Simulation summary

Calculations on ordered Ga<sub>0.2</sub>Al<sub>0.8</sub>P in I-4, No. 82 with AM05 yield a calculated band gap of 1.55 eV.

Calculations on KLaSn<sub>2</sub>O<sub>6</sub> in Cmmm, No. 65 (on the lattice of KLaTi2O6) with PBE0 yield a calculated band gap of 5.80 eV.

Calculations on ScInO<sub>3</sub> in R3c, No. 161 (-4.5% biaxial strain in the (0001) plane) with PBE0 yield a calculated band gap of 5.16 eV.

Calculations on Sr<sub>2</sub>AlNbO<sub>6</sub> in P4/mmm, No. 123 with PBE0@PBE yield a calculated band gap of 3.20 eV.

With LDA, we obtain for MgAl in P2/m, No. 10 a calculated band gap of 0.00 eV. When MgAl (phase not stated) is measured, the band gap is 0 eV (metallic, no gap).

With LDA, we obtain for a sheet of In2Te3 (on the lattice of Sb2Te3) a calculated band gap of 0.00 eV.

With WC, we obtain for LiBiSn<sub>2</sub>O<sub>6</sub> in P4/mmm, No. 123 a calculated band gap of 1.24 eV.

With LDA, we obtain for In<sub>5</sub>NP<sub>2</sub>As<sub>2</sub> in R3m, No. 160 a calculated band gap of 0.00 eV.

Calculations on Ta<sub>2</sub>NbVO<sub>10</sub> in Pm, No. 6 (at 1.5 GPa) with r²SCAN yield a calculated band gap of 1.73 eV.

Calculations on anatase HfO<sub>2</sub> in I4<sub>1</sub>/amd, No. 141 with PBEsol+U yield a calculated band gap of 4.51 eV. In experiments on HfO2 (phase not stated), the band gap is 5.9 eV.

Calculations on Cd3P2 in Pn-3m with r²SCAN yield a calculated band gap of 0.00 eV. As measured, Cd3P2 (tetragonal, P42/nmc) has a band gap of 0.55 eV (low (cryogenic) temperature).

With GGA-PBEsol, we obtain for ordered CdS<sub>0.5</sub>Se<sub>0.5</sub> in P-4m2, No. 115 (+2% uniaxial strain along [100]) a calculated band gap of 0.65 eV.

With optB88-vdW, we obtain for Co<sub>3</sub>NiSi<sub>4</sub> in R3, No. 146 (+1.5% biaxial strain in the (0001) plane) a calculated band gap of 0.00 eV.

With GGA-PBEsol, we obtain for Na4GeO3 in Cc a calculated band gap of 1.93 eV.

Calculations on In<sub>2</sub>CuP in Cmcm, No. 63 (on the lattice of Na2CuP) with PBEsol+D3(BJ) yield a calculated band gap of 0.00 eV.

Calculations on WO<sub>3</sub> in P4/nmm, No. 129 (-1.5% biaxial strain in the (100) plane) with PBE0@PBE yield a calculated band gap of 2.82 eV. When WO3 (P21/c) is measured, the band gap is 2.7 eV (n-type).